At the r²SCAN level, HfCuCd₂ [I4/mmm, tetragonal] shows a shear modulus of 44 GPa and a Young's modulus of 116 GPa.

At the r2SCAN+U level, MnPdTeO₆ [P-31c, trigonal] shows a shear modulus of 63 GPa and a Young's modulus of 163 GPa.